DFT results

[r²SCAN+SOC] RbNa3Ca4Cl12 [Im-3]: VB spin splitting = 0.00 meV, α (VB spin splitting) = 0.00 eV Å, conduction-electron spin splitting = 0.00 meV, spin-splitting coefficient α for conduction electrons = 0.00 eV Å
[r²SCAN+SOC] MgZrWO6 [P42nm]: VB spin splitting = 0.00 meV, conduction-electron spin splitting = 44 meV